DFT results

With PET-OMat-S (machine-learned potential), we obtain for Hg2ZnTe3 (space group C2) (+2% biaxial strain in the (100) plane, other dimensions held) (remark: without LO-TO splitting) a highest-frequency Γ mode without LO–TO splitting of 178 cm⁻¹.